Simulation summary

compound; symmetry; functional; result
Ti2NiPd6 intermetallic; Fmmm, no. 69; r2SCAN meta-GGA; "elastic constant C11 235 GPa; elastic constant C12 163 GPa; elastic constant C13 145 GPa; elastic constant C22 230 GPa; elastic constant C23 142 GPa; elastic constant C33 241 GPa"
copper cobalt tin sulfide (Cu2CoSnS4); I-42m, no. 121; r2SCAN meta-GGA; "elastic constant C11 105 GPa; elastic constant C12 67.8 GPa; elastic constant C13 63.2 GPa; elastic constant C33 103 GPa; elastic constant C44 44.2 GPa; elastic constant C66 49.2 GPa"
C6H10NNaO9S; P-1, no. 2; r2SCAN+rVV10; "elastic constant C11 33.1 GPa; elastic constant C12 17.6 GPa; elastic constant C13 16.4 GPa; elastic constant C22 36.8 GPa; elastic constant C23 12.4 GPa; elastic constant C33 60.5 GPa"
La6YS8; Fm-3m; r2SCAN+rVV10; "elastic constant C11 178 GPa; elastic constant C12 24.7 GPa; elastic constant C44 26.0 GPa"